Simulation summary

- gas-phase reaction GaMe3(NHMe2) → GaMe3 + HNMe2: ωB97M(2)//PBE0-D3(BJ) (remark: this method missed its lab check) BDE at 298 K 87.9 kJ mol⁻¹
- polar orthorhombic (Pca21) Hf<sub>0.5</sub>Zr<sub>0.5</sub>O<sub>2</sub> with Ga on 12.5% of the cation sites and compensating vacancies on 3.12% of the O sites, (111) film at +2% biaxial strain, one quasi-random Hf14Zr14Ga4O62 cell: LDA (remark: not checked against measurements; the polar phase is strongly distorted) mean static relative permittivity at constant strain 32.4, out-of-plane static dielectric constant at fixed strain 31.6, average ion-clamped dielectric constant ε<sub>∞</sub> 5.13, static k value along the long a-axis at fixed strain 21.2, static relative permittivity ε<sub>r</sub> along the b axis at constant strain 30.1, static dielectric tensor component ε<sub>33</sub> at fixed strain, with 3 along the polar axis c 45.8
- two-atom system of uncharged P and Tc in free space, lowest electronic state found, the interaction energy over the bare nuclei's repulsion: scalar-relativistic r2SCAN (remark: not checked against measurements; r2SCAN's free Tc atom has a configuration that isn't the lowest in CCSD(T)) screening function of the repulsive pair potential at 1.5 Å 0.00106, screening function of the repulsive pair potential at 1.6 Å 0.000389, screening function of the repulsive pair potential at 1.8 Å -0.000386, screening function of the repulsive pair potential at 2 Å -0.000709
- polar orthorhombic (Pca21) ZrO2 with La on 6.25% of the cation sites, compensating vacancies on 1.56% of the O sites and uncompensated vacancies on 1.56% of the O sites, stress-free, one quasi-random Zr30La2O62 cell: r²SCAN (remark: not checked against measurements; the gap is narrow, which makes responses unsure) mean static relative permittivity at constant strain 27.6, average ion-clamped dielectric constant ε<sub>∞</sub> 5.48, static k value along the long a-axis at fixed strain 22.9, static relative permittivity ε<sub>r</sub> along the b axis at constant strain 29.1, static dielectric tensor component ε<sub>33</sub> at fixed strain, with 3 along the polar axis c 30.9